Simulation summary

1. Ti<sub>7</sub>MoN<sub>8</sub> (space group Immm, orthorhombic): DFT-r2SCAN rigidity modulus 188 GPa, Young modulus 466 GPa
2. LiBe2InTe4 (space group I-4): r²SCAN+rVV10 rigidity modulus 24 GPa, Young modulus 60 GPa
3. Mg<sub>9</sub>Zn<sub>10</sub>SnTe<sub>20</sub> (space group I-4, tetragonal): DFT-r2SCAN rigidity modulus 13 GPa, Young modulus 34 GPa
4. BaGaSbO (space group P6<sub>3</sub>mc, hexagonal): r²SCAN+rVV10 rigidity modulus 29 GPa, Young modulus 73 GPa
5. HfZr<sub>3</sub>O<sub>6</sub> (space group Cmm2, orthorhombic): DFT-r2SCAN rigidity modulus 129 GPa, Young modulus 331 GPa
6. CaI<sub>2</sub> (space group P-3m1, trigonal): r²SCAN+rVV10 rigidity modulus 8 GPa, Young modulus 20 GPa
7. Li<sub>5</sub>ScS<sub>4</sub> (space group Pmmn, orthorhombic): DFT-r2SCAN rigidity modulus 19 GPa, Young modulus 49 GPa
8. Cs<sub>2</sub>HfI<sub>4</sub>Br<sub>2</sub> (space group Imm2, orthorhombic): r²SCAN+rVV10 rigidity modulus 8 GPa, Young modulus 19 GPa
9. Hf<sub>2</sub>CuZnGe<sub>2</sub> (space group Immm, orthorhombic): DFT-r2SCAN rigidity modulus 79 GPa, Young modulus 198 GPa
10. Li<sub>4</sub>AgI<sub>5</sub> (space group Pna2<sub>1</sub>, orthorhombic): r²SCAN+rVV10 rigidity modulus 5 GPa, Young modulus 14 GPa
11. Hf<sub>3</sub>Ta<sub>3</sub>C<sub>5</sub> (space group Cm, monoclinic): DFT-r2SCAN rigidity modulus 164 GPa, Young modulus 400 GPa
12. Sc4Bi2O (space group I4/mmm): r²SCAN+rVV10 rigidity modulus 39 GPa, Young modulus 101 GPa